At the ωB97M-V//ωB97X-D3(BJ) level, gaseous Ru(NMe2)2 (name: bis(dimethylamido)ruthenium) shows a Ru 4d contribution to the orbital from which the electron is removed in vertical ionisation of 40 %, a Ru 5s contribution to the orbital from which the electron is removed in vertical ionisation of 36 %, a N 2p contribution to the orbital from which the electron is removed in vertical ionisation of 18 % and an RMS radius of the vertically ionized orbital of 1.7 Å.

According to ωB97M-V//ωB97X-D3(BJ), gaseous Ru(O2CH)2 (name: bis(formato)ruthenium) has a Ru 4d contribution to the orbital from which the electron is removed in vertical ionisation of 91 %, a C 2p contribution to the orbital from which the electron is removed in vertical ionisation of 6 % and an RMS radius of the vertically ionized orbital of 1.2 Å.